Calculated properties

half-Heusler ZrRhSb, C_Sb center by r²SCAN with HSE06 band edges (remark: further charges may be stable) -> number of singly occupied orbitals in the +3 charge state 0.00, number of singly occupied orbitals in the +1 charge state 0.00, number of singly occupied orbitals in the 0 charge state 1, number of singly occupied orbitals in the -1 charge state 0.00
RbC4N5 (space group P21/c), C vacancy, site 4e at 0.45 0.74 0.65 by r²SCAN with HSE06 band edges -> number of singly occupied orbitals in the +1 charge state 1, number of singly occupied orbitals in the 0 charge state 2, number of singly occupied orbitals in the -1 charge state 1